SrAg2Zn in R3m, neutral H interstitial, 32-atom cell, from the pure elements
functional: r2SCAN
formation energy E_f: -0.3 eV

ordered In₀.₃₇₅Ga₀.₅Al₀.₁₂₅Sb in Cm, Al_In× center (site 2 of 3), 48-atom supercell, elemental reference states
functional: r2SCAN+rVV10
remark: doubtful: it includes the strain energy of another functional's geometry
formation energy E_f: -0.1 eV

Ag1 Ge1 In1 Se4 in I4̄, Vac_Ag× center, 35-atom supercell, elemental reference states
functional: PBEsol
formation energy E_f: 1.1 eV

Pb3SnSe3Te in P4mm, neutral Pb-on-Te antisite, 32-atom cell, from the pure elements
functional: r2SCAN+rVV10+SOC
remark: doubtful: it includes the strain energy of another functional's geometry
formation energy E_f: 1.5 eV